## wurtzite gallium nitride in P63mc, O_i, charge -1, spin 1/2, about Cs symmetry, nucleus: Ga with 4 N at 1.95 to 1.99 Å, 4.31 Å from the atom with the most spin, mean of 2 alike
r2SCAN on HSE06 geometries results
remark: this charge is never the stable one; the isotropic part lacks core polarization; in a test radical the isotropic part was over 25% off the all-electron value
⁶⁹Ga isotropic hyperfine coupling: -8.93 MHz
anisotropic part (A∥ − a_iso)/2 of the ⁶⁹Ga hyperfine interaction: 0.95 MHz

## Al(CH3)2I on Al-terminated Al3Ti(110)
rev-vdW-DF2 results
remark: this method missed its lab check; an adsorbate has partly split; some starts fell apart, so it may be short-lived
chemisorption or physisorption energy (negative if bound): -1.32 eV
reaction energy to form it from solid aluminum and gaseous CH4, HI and H2: -1.05 eV

## HfO2/SiO2 on Si(001), Si atom (bonded to 3 O at 1.66 to 1.68 Å and 1 Si at 2.56 Å; 1.5 Å from the defect's centre; 2.4 Å into the amorphous SiO2 from the Si/SiO2 interface at the channel's lower face) at an O vacancy (charge 0; 1.3 Å into the amorphous SiO2 from the Si/SiO2 interface at the channel's lower face) in a stack
r2SCAN ΔSCF on HSE06 geometries results
remark: atoms' shifts narrowly missed their lab check; one small model of the interface; the frozen core made Si's shifts 12% too large in test molecules
change in the same atom's Si 2p binding energy on introducing the defect: -1.14 eV

## rutile SnO2 in P42/mnm, vacancy of O, in its lowest form at each charge
HSE06 results
remark: the supercell may bias an open shell's anisotropy; a charge isn't stable at this strain; not checked against measurements
ε(+2/+1) − E_VBM at -2% biaxial (001) strain: 2.487 eV

## underdense amorphous InGaZnO4 of density 4.75 g/cm³, Zn atom (bonded to 4 O; to 5 O without the defect; 2.50 Å from the defect) at an O vacancy holding two H (charge 0; as two H on metals; the missing O was bonded to 2 In, 1 Ga and 1 Zn; nearest metals In at 2.0 Å, Ga at 2.3 Å, In at 2.5 Å, Zn at 2.5 Å and Zn at 3.4 Å)
HSE06 on r2SCAN geometries results
remark: such values missed their lab check; a learned potential made the glass
zinc-67 quadrupolar coupling C_Q: -46.6 MHz

## the Σ3 (110)/(114)[1-10] asymmetric tilt grain boundary in bcc Ta
r2SCAN results
remark: may depend on the cell's size
distance from the centre of the largest interstitial void to the nearest atomic nucleus: 2.13 Å

## normal Al-O bond near the interface of a-ZrO2 on a-Al2O3, 1.0 Å into the amorphous Al2O3 from interface 1, total charge 0, reaction: among the atoms of Al-O + HF, a step that breaks Zr-F, Zr-F, O-Al, O-H and Al-O and forms O-H, Al-F and Al-F
HSE06 results
remark: one path at one site in one model; a more direct path may be much lower; an end point may not be fully relaxed; not checked against measurements
energy of the transition state with respect to the neutral site plus free HF: 1.27 eV

## CH3N(C)CH2CH2N* → CH3NCH2CH2N* + C* on Al/Ni-terminated NiAl(110)
RPBE//rev-vdW-DF2 results
Ea from the adsorbed reactant: 1.30 eV

## Al0.67Sc0.33N in the NaCl (B1) structure with 18.8% silicon on the metal sites and compensating metal vacancies on 6.25% of them, stress-free, Al20Sc16Si9N48 SQS supercell, one configuration
r2SCAN results
remark: the same calculation in r2SCAN+rVV10 missed its lab check
ΔE vs. wurtzite (B4): 203.2 meV per formula unit

## dissociative electron capture by gaseous ReO2 to give ReO⁻ and atomic oxygen
r2SCAN-D4//ωB97X-D3(BJ) results
remark: not checked against measurements
reaction threshold energy from thermochemistry at 0 K: 5.67 eV

## pristine Ru(0001), reaction [C4H9S]* + Ru(EtCp)(dmpd) → dmpd* + [C4H9S]Ru(EtCp) (Ru(EtCp)(dmpd) = (2,4-dimethylpentadienyl)(ethylcyclopentadienyl)ruthenium) at a full inhibitor layer of butanethiol (bound by BuSH → C4H9S* + ½ H2; 5.7 per nm²), supercell area 1.57 nm², p_gas = 10 Pa
transition-state theory on rev-vdW-DF2//r2SCAN+rVV10 results
remark: not checked against measurements; from a constrained structure, not a true saddle; the final products' energy is unknown; with estimated vibrations
log10 of the net rate per site in s⁻¹ at 150 °C, ignoring competing reactions: -83.2
log10 of the net rate per site in s⁻¹ at 250 °C, ignoring competing reactions: -67.5
log10 of the net rate per site in s⁻¹ at 350 °C, ignoring competing reactions: -56.8

## wz-GaN with a cation-site B concentration of 8.33%, (0001) film, εxx = εyy = +3%, single SQS cell (Ga44B4N48), lowest unconstrained switching pathway found, 48 f.u. switched
r2SCAN+rVV10 results
remark: not checked against measurements
ferroelectric switching energy barrier: 99.6 meV per formula unit

## amorphous In-Zn oxide (In:Zn = 1:1), O atom (bonded to 3 In and 1 Zn at 1.95 to 2.28 Å), defect-free, quenched sample 2
r2SCAN with semicore states results
remark: such values missed their lab check; a learned potential made the glass
¹⁷O quadrupole coupling constant (C_Q): -2.03 MHz

## monoclinic zirconia in P21/c, Sn_Zr, direction-averaged, at a neutral defect density of 1e20 cm^-3
HSE06 (partly with r2SCAN force constants) + T-matrix and Boltzmann transport results
remark: the same calculation in r2SCAN missed its lab check; the host's anharmonic force constants fit less well than usual
lattice thermal conductivity at room temperature with a boundary scattering length of 20 nm: 4.85 W/m·K
lattice thermal conductivity at room temperature with a boundary scattering length of 100 nm: 7.03 W/m·K
lattice thermal conductivity at room temperature with a boundary scattering length of 1000 nm: 9.29 W/m·K

## clean Si(001)-(2×1) surface, reaction GeH4(g) → GeH3* + H* (dissociative adsorption) at neighbouring atoms of two dimers in one row (bare Ge and bare Ge), 2.36 nm² surface cell
r2SCAN+rVV10 results
remark: this method missed its lab check on barriers; a state with two lone dangling bonds may have a lower, spin-polarized form
transition-state energy relative to the adsorbed state: 0.55 eV
apparent barrier referenced to separated reactants: 0.17 eV
reverse barrier: 1.83 eV
energetic span δE, max(Ej − Ei) with state j after state i: 0.55 eV

## the aqueous conversion of [Pb(C2H6O7P2)(H2O)3] (square pyramidal, singlet, ligand bound by 2 phosphoryl O, protonated at alcohol O and phosphoryl O ×2) to [Pb(C2H6O7P2)(H2O)2] (seesaw, singlet, ligand bound by 2 phosphoryl O, protonated at alcohol O and phosphoryl O ×2), balanced by liquid water; ligand, in any protonation state: 1-hydroxyethane-1,1-diphosphonate
ωB97M-V/SMD//B3LYP-D4 with 12 explicit outer waters and a learned potential's vibrations results
remark: not checked against measurements; unsure by about 10 kJ/mol
standard free energy change ΔG° at 25 °C: 6.0 kJ/mol